First-principles data

[r2SCAN] ordered Sc2Si1.5Ge0.5O7 (#166): E_onset (α = 10 μm⁻¹) = 5.189 eV, optical reflectivity at a wavelength of 589 nm = 12.20 %, 589 nm refractive index = 2.073, imaginary part of the refractive index at 589 nm = 0.000, 193 nm refractive index = 2.387, imaginary part of the refractive index at 193 nm = 0.974
[PBEsol] LaIr2Ga2 (#139): wavenumber of the lowest-lying optical phonon at the Brillouin zone centre (negative if imaginary) = 93.09 1/cm
[PBEsol] Pt7Ni (#225), ferromagnetically ordered: volume per atom = 15 Å³ per atom
[EAM (force field)] Fe3CoPt2Ni2 (Pmmm), +1.5% uniaxial strain along [100]: strain-induced change in total energy = 0.567 meV atom⁻¹, σ (uniaxial, tension positive) = 0.986 GPa
[PET-OMat-S (machine-learned potential)] Co3Pb2Al (#139): volume per atom = 16 Å³ per atom
[optPBE-vdW] ZnHg4STe4 (Imm2): volume per atom = 34 Å³ per atom
[GW (G0W0 from r²SCAN)] Ga4B3As7 (#160): calculated VBM–CBM gap = 1.0 eV
[TASK] BI3 (P63/m), at 4 GPa (remark: doubtful): hole eff. mass (directional harmonic avg.) = 1.032 m_0
[LDA] WPt2Co (#63), 4 GPa: volume per atom = 13 Å³ per atom
[r2SCAN] Pt4Cu2InGa (I4/mmm): lattice parameter a = 5.666 Å, lattice parameter c = 7.362 Å, crystal density = 15.35 g/cm³, average nearest-neighbour interatomic distance = 2.720 Å
[r2SCAN] ordered Sc4Al0.5In0.5BiN2 (#44), +2% (001) biaxial strain: volume per atom = 18 Å³ per atom
[WC] CdAg5Zn2 (#139) (remark: doubtful): density of states within about 0.2 eV of the Fermi energy = 0.294 states/eV per atom